Calculated properties

1. Al1 Ga2 P3 (P3m1): PBE0@PBE calculated E_gap 2.9 eV
2. Ca1 O6 Sr1 Ti1 Zr1 (I-4), +1% uniaxial strain along [100]: DFT-PBEsol calculated E_gap 2.9 eV